Simulation summary

HfRuIr₂ (P4/mmm) was studied in r2SCAN, where its ⟨V_Bader⟩(Hf) equals 11.1 Å^3, its ⟨V_Bader⟩(Ru) equals 15.0 Å^3 and its ⟨V_Bader⟩(Ir) equals 17.5 Å^3.
ZrVIr (Imma) was studied in r2SCAN, where its ⟨V_Bader⟩(Zr) equals 13.9 Å^3, its ⟨V_Bader⟩(V) equals 12.1 Å^3 and its ⟨V_Bader⟩(Ir) equals 23.2 Å^3.
KAgAl₂Cl₈ (R3̄) was studied in r2SCAN+rVV10, where its ⟨V_Bader⟩(K) equals 23.3 Å^3, its ⟨V_Bader⟩(Ag) equals 19.5 Å^3, its ⟨V_Bader⟩(Al) equals 4.5 Å^3 and its ⟨V_Bader⟩(Cl) equals 31.6 Å^3.
BiZnF₆ (R3̄) was studied in r2SCAN, where its ⟨V_Bader⟩(Bi) equals 15.0 Å^3, its ⟨V_Bader⟩(Zn) equals 8.2 Å^3 and its ⟨V_Bader⟩(F) equals 16.1 Å^3.
Within r2SCAN, La₁₂Co₆Au (Im3̄) is found to have a ⟨V_Bader⟩(La) of 27.9 Å^3, a ⟨V_Bader⟩(Co) of 22.0 Å^3 and a ⟨V_Bader⟩(Au) of 42.2 Å^3.
Rb₂NbBr₅Cl (I4mm) was studied in r2SCAN+rVV10, where its ⟨V_Bader⟩(Rb) equals 28.4 Å^3, its ⟨V_Bader⟩(Nb) equals 13.0 Å^3, its ⟨V_Bader⟩(Br) equals 36.4 Å^3 and its ⟨V_Bader⟩(Cl) equals 31.5 Å^3.
Within r2SCAN, La2Cu3Zn4Ga (P-4m2) is found to have a ⟨V_Bader⟩(La) of 22.5 Å^3, a ⟨V_Bader⟩(Cu) of 17.5 Å^3, a ⟨V_Bader⟩(Zn) of 17.1 Å^3 and a ⟨V_Bader⟩(Ga) of 19.1 Å^3.
TlCu₂Br₈ (P1̄) was studied in r2SCAN+rVV10, where its ⟨V_Bader⟩(Tl) equals 19.8 Å^3, its ⟨V_Bader⟩(Cu) equals 12.9 Å^3 and its ⟨V_Bader⟩(Br) equals 33.6 Å^3.
Within r2SCAN, Ra₂LuIrO₆ (Fm3̄m) is found to have a ⟨V_Bader⟩(Ra) of 24.3 Å^3, a ⟨V_Bader⟩(Lu) of 11.4 Å^3, a ⟨V_Bader⟩(Ir) of 11.2 Å^3 and a ⟨V_Bader⟩(O) of 12.6 Å^3.
Within r2SCAN+rVV10, KTlHfCl6 (P-31c) is found to have a ⟨V_Bader⟩(K) of 21.8 Å^3, a ⟨V_Bader⟩(Tl) of 33.2 Å^3, a ⟨V_Bader⟩(Hf) of 11.4 Å^3 and a ⟨V_Bader⟩(Cl) of 34.1 Å^3.
Within r2SCAN, Rh₂Ir (P3̄m1) is found to have a ⟨V_Bader⟩(Rh) of 13.5 Å^3 and a ⟨V_Bader⟩(Ir) of 14.6 Å^3.
Within r2SCAN+rVV10, MoO₂F₂ (Pmc2₁) is found to have a ⟨V_Bader⟩(Mo) of 9.0 Å^3, a ⟨V_Bader⟩(O) of 15.6 Å^3 and a ⟨V_Bader⟩(F) of 16.1 Å^3.
C₂₃H₁₆ (P1̄) was studied in r2SCAN+rVV10, where its ⟨V_Bader⟩(C) equals 10.7 Å^3 and its ⟨V_Bader⟩(H) equals 6.9 Å^3.
Within r2SCAN, La₂Pd₄Pt₂Ge (I4/mmm) is found to have a ⟨V_Bader⟩(La) of 19.7 Å^3, a ⟨V_Bader⟩(Pd) of 19.1 Å^3, a ⟨V_Bader⟩(Pt) of 22.3 Å^3 and a ⟨V_Bader⟩(Ge) of 13.5 Å^3.
Within r2SCAN, BaMgGa₂ (P2₁/m) is found to have a ⟨V_Bader⟩(Ba) of 32.4 Å^3, a ⟨V_Bader⟩(Mg) of 8.7 Å^3 and a ⟨V_Bader⟩(Ga) of 36.6 Å^3.
Within r2SCAN, ScRhSn (P6₃/mmc) is found to have a ⟨V_Bader⟩(Sc) of 11.2 Å^3, a ⟨V_Bader⟩(Rh) of 22.7 Å^3 and a ⟨V_Bader⟩(Sn) of 21.5 Å^3.